DFT results

Formula & System & Functional & Remark & Result \\
\hline
non-crystalline InGaZnO4 formed by cooling at 270 kelvin per picosecond & Zn atom (bonded to 4 O; 2.33 Å from the defect) at interstitial H (charge +1; as a hydroxyl; nearest metals Zn at 2.3 Å, In at 2.5 Å, Zn at 2.8 Å, In at 2.9 Å and Zn at 3.1 Å) & r²SCAN & such values missed their lab check; a learned potential made the glass & quadrupole coupling C_Q of ⁶⁷Zn 19.3 MHz; field-gradient asymmetry η 0.76 \\
Ru(0001), with a quarter layer of O in hcp hollows (2×2) & C atom (bonded to O, and to Ru of the surface) of intact adsorbed CO, coverage 0.99 per nm² & r2SCAN ΔSCF on r2SCAN+rVV10 geometries & not checked against measurements & core-level C 1s binding-energy shift (relative to C bonded to O in gaseous CO, after adding the adsorbate-free surface's work function) -5.55 eV; initial-state part of the C 1s shift (relative to C bonded to O in gaseous CO, after adding the adsorbate-free surface's work function) 0.41 eV; final-state (screening) part of the C 1s shift (relative to C bonded to O in gaseous CO, after adding the adsorbate-free surface's work function) -5.96 eV \\
Hf(OMe)4 adsorbed on Mo(110), with half a layer of O in threefold hollows (2×1) & coverage 0.89 per nm², intact & rev-vdW-DF2 & not checked against measurements; counts from the monomer, though the vapour can be largely dimers & adsorption energy (negative if bound) -2.35 eV \\
gas-phase dissociative ionization e⁻ + ZnCl2(OMe2) → ZnCl(OMe2)⁺ + Cl + 2 e⁻ & - & B2GP-PLYP-D3(BJ)//ωB97X-D3(BJ) & not checked against measurements & thermochemical threshold energy at 0 K 10.84 eV \\